First-principles data

Zr4Al2CN [P-3m1], (0001) biaxial strain, ε = -1.2%
functional: optB88-vdW
D(E) averaged from about 0.2 eV below to about 0.2 eV above EF: 0.383 states/eV per atom

Mg2CuGeO4 [Cm], +1.5% [001] uniaxial strain
functional: rev-vdW-DF2
D(E) averaged from about 0.2 eV below to about 0.2 eV above EF: 0.340 states/eV per atom
E_strain: 0.620 meV/atom
uniaxial stress (+ tensile, − compressive): 1.411 GPa

MgPbBi2 [P4/mmm]
functional: GGA-PBE
D(E) averaged from about 0.2 eV below to about 0.2 eV above EF: 0.496 states/eV per atom
Fermi velocity averaged over the Fermi surface: 9.482 10⁵ m/s

C49 TiGe2
functional: optB88-vdW
D(E) averaged from about 0.2 eV below to about 0.2 eV above EF: 0.349 states/eV per atom
relative total energy (Fddd phase taken as zero): -1.64 meV/atom

FeSe [P63/mmc], on the lattice of MnSe
functional: DFT-LDA
D(E) averaged from about 0.2 eV below to about 0.2 eV above EF: 1.615 states/eV per atom
Fermi velocity averaged over the Fermi surface: 1.096 10⁵ m/s
largest on-site spin moment: 3.080 μ_B

HfSi3C2Ge2 [P3m1], P = 4 GPa
functional: SCAN
D(E) averaged from about 0.2 eV below to about 0.2 eV above EF: 0.248 states/eV per atom

Ti3V2CN4 [R-3m], +2.4% [11-20] uniaxial strain
functional: GGA-PBEsol
D(E) averaged from about 0.2 eV below to about 0.2 eV above EF: 0.488 states/eV per atom

Mg2CdCuO4 [P4mm]
functional: r2SCAN meta-GGA
remark: doubtful
D(E) averaged from about 0.2 eV below to about 0.2 eV above EF: 0.088 states/eV per atom

CaSr3 [Pm-3m]
functional: r2SCAN meta-GGA
remark: doubtful
D(E) averaged from about 0.2 eV below to about 0.2 eV above EF: 1.269 states/eV per atom
Fermi velocity averaged over the Fermi surface: 3.205 10⁵ m/s

Cu3AsSe4 [I-42m], -1.5% [001] uniaxial strain
functional: GGA-PBE
D(E) averaged from about 0.2 eV below to about 0.2 eV above EF: 0.345 states/eV per atom

Ta3Ge2Si4 [Fmm2]
functional: r2SCAN meta-GGA
D(E) averaged from about 0.2 eV below to about 0.2 eV above EF: 0.253 states/eV per atom

Co3Ge2 [P-6m2], +1.5% strain along [0001], no Poisson relaxation
functional: optB88-vdW
D(E) averaged from about 0.2 eV below to about 0.2 eV above EF: 0.925 states/eV per atom
spin polarization ratio near the Fermi energy: -29.43 %
largest on-site spin moment: 0.748 μ_B

TiMoS4 [Cm]
functional: r2SCAN+D3(BJ)
D(E) averaged from about 0.2 eV below to about 0.2 eV above EF: 0.547 states/eV per atom

dhcp Pd, (0001) biaxial strain, ε∥ = +3%, ε⊥ = 0
functional: r2SCAN meta-GGA
D(E) averaged from about 0.2 eV below to about 0.2 eV above EF: 2.314 states/eV per atom
Fermi velocity averaged over the Fermi surface: 2.072 10⁵ m/s

Ga4NPAs2 [R3m]
functional: r2SCAN meta-GGA
D(E) averaged from about 0.2 eV below to about 0.2 eV above EF: 0.054 states/eV per atom

TaSiCSn [Pmm2], -1.5% uniaxial strain along [001], other dimensions held
functional: r2SCAN meta-GGA
D(E) averaged from about 0.2 eV below to about 0.2 eV above EF: 0.588 states/eV per atom

L12 MgAg3 [Pm-3m]
functional: r2SCAN+rVV10
D(E) averaged from about 0.2 eV below to about 0.2 eV above EF: 0.273 states/eV per atom
Fermi velocity averaged over the Fermi surface: 12.79 10⁵ m/s

PdZnPb8 [C222], (010) biaxial strain, ε = +0.8%
functional: GGA-PBEsol
remark: doubtful: the k-mesh, or the interpolation on it, may be too coarse
D(E) averaged from about 0.2 eV below to about 0.2 eV above EF: 0.512 states/eV per atom

TiNbSi4 [Amm2]
functional: GGA-PBEsol
D(E) averaged from about 0.2 eV below to about 0.2 eV above EF: 0.416 states/eV per atom

Al3Zn [Pm-3m]
functional: LAK
D(E) averaged from about 0.2 eV below to about 0.2 eV above EF: 0.337 states/eV per atom
Fermi velocity averaged over the Fermi surface: 15.31 10⁵ m/s

Ag3Cu3Sn2 [Pmm2]
functional: PW91
D(E) averaged from about 0.2 eV below to about 0.2 eV above EF: 0.272 states/eV per atom

AuCd3 [Pm-3m], (001) biaxial strain, ε = +1.6%
functional: GGA-PBEsol
D(E) averaged from about 0.2 eV below to about 0.2 eV above EF: 0.292 states/eV per atom
E_strain: 0.492 meV/atom
average in-plane stress (tensile positive): 0.633 GPa

TlInAsBr [Fmmm], cell parameters taken from TlInAsI
functional: GGA-PBE
remark: doubtful
D(E) averaged from about 0.2 eV below to about 0.2 eV above EF: 0.137 states/eV per atom

Nb3Pb [Pm-3n], on the lattice of Nb3Al
functional: DFT-LDA
remark: doubtful: the average over energy may be far from the value at the Fermi level itself, and can even change the other way
D(E) averaged from about 0.2 eV below to about 0.2 eV above EF: 1.286 states/eV per atom

AlBNSb [Pmm2]
functional: GGA-PBE
D(E) averaged from about 0.2 eV below to about 0.2 eV above EF: 0.292 states/eV per atom
Fermi velocity averaged over the Fermi surface: 6.533 10⁵ m/s

Ti2SiCN2 [P3m1]
functional: GGA-PBEsol
D(E) averaged from about 0.2 eV below to about 0.2 eV above EF: 0.200 states/eV per atom

AsTe [F-43m]
functional: GGA-PBE
D(E) averaged from about 0.2 eV below to about 0.2 eV above EF: 0.749 states/eV per atom
Fermi velocity averaged over the Fermi surface: 6.597 10⁵ m/s
ΔE relative to the B1 phase: 308.4 meV/atom

Pb2HgSn2Te5 [P4mm], P = 2 GPa
functional: r2SCAN meta-GGA
D(E) averaged from about 0.2 eV below to about 0.2 eV above EF: 0.264 states/eV per atom

CsCl-type RuSi [Pm-3m], +1% biaxial strain in the (001) plane
functional: optB88-vdW
D(E) averaged from about 0.2 eV below to about 0.2 eV above EF: 0.150 states/eV per atom
E_strain: 4.188 meV/atom
average in-plane stress (tensile positive): 5.127 GPa

Pt4Ge3Si3 [P-6m2], +2% [11-20] uniaxial strain
functional: r2SCAN meta-GGA
D(E) averaged from about 0.2 eV below to about 0.2 eV above EF: 0.313 states/eV per atom
E_strain: 1.631 meV/atom
uniaxial stress (+ tensile, − compressive): 1.791 GPa

TiMoN [Imma], +1% uniaxial strain along [010]
functional: PW91
D(E) averaged from about 0.2 eV below to about 0.2 eV above EF: 0.609 states/eV per atom

PtNi3Si4 [P4mm]
functional: GGA-PBE
D(E) averaged from about 0.2 eV below to about 0.2 eV above EF: 0.301 states/eV per atom